Computed values

[r2SCAN+rVV10] orthorhombic Cu13Ti5Se16 [Pmm2]: volume = 20.5 Å³/atom
[DFT-HSE06] anticotunnite sodium sulfide: magnetic moment = 0.00 μB/atom
[DFT-HSE06] CaGeP2 [I-42d]: magnetic moment = 0.00 μB/atom
[HSEsol] CsKSbCl6 [P-1]: magnetic moment = 0.00 μB/atom